DFT results

r2SCAN meta-GGA gives AlBa₂O₆Pa [Fm3̄m] a density of 7.37 g/cm³, an energy above competing phases of 12 meV/atom and a cohesive energy of 6.59 eV/atom.